DFT results

Task: estimate the DFT (PBE) result for YTaO₄ (yttrium tantalate) [P2₁, No. 4].
Answer: average nearest-neighbor distance around Ta (CN = 7) 2.081 Å